DFT results

1. Au5 Ta1 (C2/m, monoclinic), (110) slab, 8.3 Å film: r2SCAN meta-GGA surface energy per unit area 1.27 J/m²